Calculated properties

* Al(NH2) + H3C–SiH3 insertion reaction: CCSD(T) (Psi4, basis: cc-pV(T+d)Z) activation barrier for insertion 156.69 kJ mol⁻¹
* SiF2 + H3Si–GeH3 insertion reaction: CCSD(T) at the basis limit activation barrier for insertion 120.17 kJ mol⁻¹, reaction energy E_rxn -115.66 kJ mol⁻¹, ΔE_ST of the inserting species 313.84 kJ mol⁻¹
* BCl + H3C–GeH3 insertion reaction: CCSD(T) at the basis limit activation barrier for insertion 121.53 kJ mol⁻¹, reaction energy E_rxn -266.39 kJ mol⁻¹, ΔE_ST of the inserting species 247.59 kJ mol⁻¹
* the insertion of AlF into ClH2Si-F: MP2 (Psi4) activation barrier for insertion 85.52 kJ mol⁻¹
* SnClBr + H3Si–SiH3 insertion reaction: CCSD(T) at the basis limit activation barrier for insertion 143.38 kJ mol⁻¹, reaction energy E_rxn -28.84 kJ mol⁻¹
* reaction in which AlCl inserts into the bond between ClH2Si and chlorine: CCSD(T) at the basis limit activation barrier for insertion 77.24 kJ mol⁻¹, reaction energy E_rxn -120.88 kJ mol⁻¹
* the insertion of BCl into H3Si-SiH2Cl: MP2 (Psi4, basis: jun-cc-pV(Q+d)Z) activation barrier for insertion 9.73 kJ mol⁻¹
* reaction in which AlCl inserts into the bond between H3Si and bromine: CCSD(T) at the basis limit activation barrier for insertion 66.12 kJ mol⁻¹, reaction energy E_rxn -139.33 kJ mol⁻¹
* the insertion of BF into H3CH2Si-GeH3: ωB97M-V (PySCF) activation barrier for insertion 95.66 kJ mol⁻¹
* AlCl + H3Si–OH insertion reaction: MP2 (Psi4, basis: jun-cc-pV(Q+d)Z) activation barrier for insertion 38.77 kJ mol⁻¹
* SiH(CH3) + H3Si–SeH insertion reaction: CCSD(T) at the basis limit activation barrier for insertion -31.04 kJ mol⁻¹, reaction energy E_rxn -232.77 kJ mol⁻¹
* BCl + H3Si–SiH3 insertion reaction: MP2 (PySCF, basis: jun-cc-pV(Q+d)Z) activation barrier for insertion 51.61 kJ mol⁻¹
* the insertion of AlBr into H3Si-OH: CCSD(T) at the basis limit activation barrier for insertion 41.28 kJ mol⁻¹, reaction energy E_rxn -122.91 kJ mol⁻¹
* AlCl + Cl2HSi–OH insertion reaction: CCSD(T) at the basis limit activation barrier for insertion 59.16 kJ mol⁻¹, reaction energy E_rxn -86.61 kJ mol⁻¹
* the insertion of BCl into H3Si-SiH2CH3: CCSD(T) (Psi4, basis: cc-pV(T+d)Z) activation barrier for insertion 62.80 kJ mol⁻¹
* SiCl2 + H3Si–NH2 insertion reaction: CCSD(T) at the basis limit activation barrier for insertion 7.76 kJ mol⁻¹, reaction energy E_rxn -162.45 kJ mol⁻¹
* the insertion of AlCl into H3Si-F: CCSD(T) at the basis limit activation barrier for insertion 67.74 kJ mol⁻¹, reaction energy E_rxn -122.50 kJ mol⁻¹
* Al(SiH3) + H3Si–SiH2OH insertion reaction: ωB97M-V (Psi4) activation barrier for insertion 8.71 kJ mol⁻¹
* AlH + H3C–SiH2CH3 insertion reaction: CCSD(T) (PySCF, basis: cc-pV(T+d)Z) activation barrier for insertion 132.77 kJ mol⁻¹
* the insertion of BF into H3Si-Cl: MP2 (PySCF, basis: jun-cc-pV(Q+d)Z) activation barrier for insertion 51.69 kJ mol⁻¹
* BF + H3Si–SnH3 insertion reaction: ωB97M-V (PySCF) activation barrier for insertion 99.43 kJ mol⁻¹
* the insertion of SnCl2 into H3Si-SiH3: ωB97M-V (Psi4) activation barrier for insertion 154.83 kJ mol⁻¹
* Al(CH3) + H3Si–SiH3 insertion reaction: CCSD(T) at the basis limit activation barrier for insertion 86.47 kJ mol⁻¹, reaction energy E_rxn -110.28 kJ mol⁻¹, ΔE_ST of the inserting species 205.22 kJ mol⁻¹
* the insertion of BCl into H3Si-Cl: CCSD(T) (PySCF, basis: cc-pV(T+d)Z) activation barrier for insertion 36.34 kJ mol⁻¹